Computed values

| Crystal | Case | Theory | Remark | Result |
|---|---|---|---|---|
| the bcc Mo(110) / C11b MoSi2(110) junction | listed from the bottom up, matched at 10:4 surface cells, strained by up to 0.7%, each crystal's close-packed rows turned from the last one's by 4° | LAK + Landauer transport | the same calculation in r2SCAN missed its lab check on sharp joins of pure metals; an idealized interface; sensitive to the cell, as the crystal has few channels | specific resistance 10.3 fΩ m²; mean electron reflection probability (incident from the lower Mo) 94.2 %; mean electron reflection probability (incident from the upper MoSi2) 38.1 %; Landauer conductance per area 0.06444 ×10¹⁵ S/m² |
| symmetric tilt boundary on the (101̄4) plane of hcp osmium, rotation axis [12̄10] | - | LAK + Landauer transport | the same calculation in r2SCAN missed its lab check | specific resistance 0.860 fΩ m²; mean electron reflection probability 55.6 %; Landauer conductance per area 0.6468 ×10¹⁵ S/m² |
| (314̄4) twin grain boundary in hcp zirconium | - | LAK + Landauer transport | the same calculation in r2SCAN missed its lab check; a lower structure may exist; may depend on the cell's size | specific resistance 2.89 fΩ m²; mean electron reflection probability 58.9 %; Landauer conductance per area 0.2039 ×10¹⁵ S/m² |
| twin boundary on the (101̄3) plane of WC-type MoP | - | r2SCAN + Landauer transport | this method missed its lab check on pure metals' clean boundaries; may not be converged | specific resistance 1.50 fΩ m²; mean electron reflection probability 52.2 %; Landauer conductance per area 0.3480 ×10¹⁵ S/m² |
| asymmetric 61.9° grain boundary (1 -5 5)/(-7 -1 1) (Σ17) in fcc Au | - | LAK + Landauer transport | the same calculation in r2SCAN missed its lab check | specific resistance 0.184 fΩ m²; mean electron reflection probability (incident from the (1 -5 5) grain) 15.0 %; mean electron reflection probability (incident from the (-7 -1 1) grain) 13.0 %; Landauer conductance per area 0.7611 ×10¹⁵ S/m² |
| the C11b WSi2(110) / 7 atomic planes of Ti-terminated rock-salt TiN(111) / C11b WSi2(110) junction | listed from the bottom up, matched at 3:7:3 surface cells, strained by up to 1%, each crystal's close-packed rows turned from the last one's by 19° then 19° | r2SCAN + Landauer transport | this method missed its lab check on sharp joins of pure metals; an idealized interface; sensitive to the cell, as the crystal has few channels | specific resistance 8.97 fΩ m²; mean electron reflection probability 55.1 %; Landauer conductance per area 0.06140 ×10¹⁵ S/m² |
| N-terminated rock-salt TaN(111) / CsCl-type RuAl(110) junction | listed from the bottom up, matched at 12:8 surface cells, strained by up to 2.2%, each crystal's close-packed rows turned from the last one's by 8° | r2SCAN + Landauer transport | this method missed its lab check on sharp joins of pure metals; an idealized interface; it has moments that may be an artifact | specific resistance 3.76 fΩ m²; mean electron reflection probability (incident from the lower TaN) 86.5 %; mean electron reflection probability (incident from the upper RuAl) 83.3 %; Landauer conductance per area 0.2260 ×10¹⁵ S/m² |
| Σ5 (210)[001] symmetric tilt grain boundary in rock-salt HfN | - | PBEsol + Landauer transport | the same calculation in r2SCAN missed its lab check on pure metals' clean boundaries | specific resistance 0.898 fΩ m²; mean electron reflection probability 50.4 %; Landauer conductance per area 0.5605 ×10¹⁵ S/m² |
| CoSi₂/F/CoSi₂ stack (fluorite (111) leads, both Si-terminated, 11.4 F atoms/nm²) | listed from the bottom up, close-packed rows parallel, the two leads aligned | LAK + Landauer transport | the same calculation in r2SCAN missed its lab check on sharp joins of pure metals; an idealized interface; tunneling, so only an order of magnitude; a lower structure may exist | specific resistance 263 fΩ m²; mean electron reflection probability 99.5 %; Landauer conductance per area 0.003784 ×10¹⁵ S/m² |
| fcc Cu(111) junction with an Cl areal density of 7.5 × 10¹⁸ m⁻² between the two Cu leads | listed from the bottom up, close-packed rows parallel, the two leads aligned | PBEsol + Landauer transport | the same calculation in r2SCAN missed its lab check on sharp joins of pure metals; an idealized interface | specific resistance 2.92 fΩ m²; mean electron reflection probability 76.5 %; Landauer conductance per area 0.2617 ×10¹⁵ S/m² |
| Σ37 (43-70)[0001] symmetric tilt grain boundary in hcp Ru | - | r2SCAN + Landauer transport | this method missed its lab check; may depend on the cell's size; the boundary changed form in its last relaxation | specific resistance 0.303 fΩ m²; mean electron reflection probability 30.9 %; Landauer conductance per area 1.020 ×10¹⁵ S/m² |
| Σ5 (210)[001] symmetric tilt grain boundary in C11b WSi2 | - | PBEsol + Landauer transport | the same calculation in r2SCAN missed its lab check on pure metals' clean boundaries; sensitive to the cell, as the crystal has few channels | specific resistance 8.20 fΩ m²; mean electron reflection probability 53.1 %; Landauer conductance per area 0.06471 ×10¹⁵ S/m² |
| (211) twin boundary in C54 TiSi₂ | with a the shortest axis and c the longest | r2SCAN + Landauer transport | this method missed its lab check on pure metals' clean boundaries | specific resistance 2.38 fΩ m²; mean electron reflection probability 61.0 %; Landauer conductance per area 0.2560 ×10¹⁵ S/m² |
| Al-terminated θ-CuAl2(110) / about 5 Å of melt-quenched TiN / Al-terminated θ-CuAl2(110) junction | the lowest in energy of 3 small samples, listed from the bottom up, close-packed rows parallel | LAK + Landauer transport | the same calculation in r2SCAN missed its lab check on sharp joins of pure metals; a learned potential made the glass; the film has reacted with the leads; may not be converged | specific resistance 3.87 fΩ m²; mean electron reflection probability 77.2 %; Landauer conductance per area 0.1996 ×10¹⁵ S/m² |
| the asymmetric 48.2° grain boundary (5 -7 1)/(-1 -1 1) (Σ15) in bcc Mo | - | PBEsol + Landauer transport | the same calculation in r2SCAN missed its lab check | specific resistance 0.936 fΩ m²; mean electron reflection probability (incident from the (5 -7 1) grain) 53.2 %; mean electron reflection probability (incident from the (-1 -1 1) grain) 54.1 %; Landauer conductance per area 0.5734 ×10¹⁵ S/m² |
| Σ5 (430)/(100)[001] asymmetric tilt grain boundary in fcc Ag | - | r2SCAN + Landauer transport | this method missed its lab check | specific resistance 0.209 fΩ m²; mean electron reflection probability (incident from the (430) grain) 17.8 %; mean electron reflection probability (incident from the (100) grain) 13.3 %; Landauer conductance per area 0.7424 ×10¹⁵ S/m² |
| the (31-43) twin boundary in hcp Hf | - | LAK + Landauer transport | the same calculation in r2SCAN missed its lab check; may depend on the cell's size | specific resistance 3.72 fΩ m²; mean electron reflection probability 65.5 %; Landauer conductance per area 0.1760 ×10¹⁵ S/m² |
| Σ7 (41-50) twin boundary in WC-type WC | - | PBEsol + Landauer transport | the same calculation in r2SCAN missed its lab check on pure metals' clean boundaries | specific resistance 6.46 fΩ m²; mean electron reflection probability 66.0 %; Landauer conductance per area 0.1022 ×10¹⁵ S/m² |
| CsCl-type NiAl(110) / Si-terminated fluorite CoSi2(111) junction | listed from the bottom up, strained by up to 2.8%, each crystal's close-packed rows turned from the last one's by 9° | r2SCAN + Landauer transport | this method missed its lab check on sharp joins of pure metals; an idealized interface | specific resistance 2.65 fΩ m²; mean electron reflection probability (incident from the lower NiAl) 74.0 %; mean electron reflection probability (incident from the upper CoSi2) 68.1 %; Landauer conductance per area 0.2682 ×10¹⁵ S/m² |
| bcc Mo(110)/CsCl-type RuAl(110) interface | listed from the bottom up, matched at 4:2 surface cells, strained by up to 2.8%, close-packed rows parallel | PBEsol + Landauer transport | the same calculation in r2SCAN missed its lab check on sharp joins of pure metals; an idealized interface | specific resistance 2.62 fΩ m²; mean electron reflection probability (incident from the lower Mo) 76.8 %; mean electron reflection probability (incident from the upper RuAl) 77.4 %; Landauer conductance per area 0.2944 ×10¹⁵ S/m² |
| fcc Rh(111) junction with an Si areal density of 7.1 × 10¹⁸ m⁻² between the two Rh leads | listed from the bottom up, close-packed rows parallel, the two leads aligned | PBEsol + Landauer transport | the same calculation in r2SCAN missed its lab check on sharp joins of pure metals; an idealized interface | specific resistance 0.492 fΩ m²; mean electron reflection probability 51.6 %; Landauer conductance per area 1.049 ×10¹⁵ S/m² |
| Σ21 (4-21)[11-2] symmetric tilt grain boundary in fcc Al | - | PBEsol + Landauer transport | the same calculation in r2SCAN missed its lab check | specific resistance 0.284 fΩ m²; mean electron reflection probability 29.8 %; Landauer conductance per area 1.051 ×10¹⁵ S/m² |
| asymmetric 41.0° grain boundary (1 -11 7)/(3 -3 1) (Σ57) in CsCl-type NiAl | - | LAK + Landauer transport | the same calculation in r2SCAN missed its lab check on pure metals' clean boundaries; a form of nearly equal energy has another resistance | specific resistance 1.09 fΩ m²; mean electron reflection probability (incident from the (1 -11 7) grain) 52.4 %; mean electron reflection probability (incident from the (3 -3 1) grain) 53.4 %; Landauer conductance per area 0.4869 ×10¹⁵ S/m² |
| the asymmetric 90° grain boundary (1 0 -3)/(-5 3 6) in Os2Al3-type Ru2Al3 | - | PBEsol + Landauer transport | the same calculation in r2SCAN missed its lab check on pure metals' clean boundaries | specific resistance 2.79 fΩ m²; mean electron reflection probability (incident from the (1 0 -3) grain) 53.9 %; mean electron reflection probability (incident from the (-5 3 6) grain) 60.2 %; Landauer conductance per area 0.2040 ×10¹⁵ S/m² |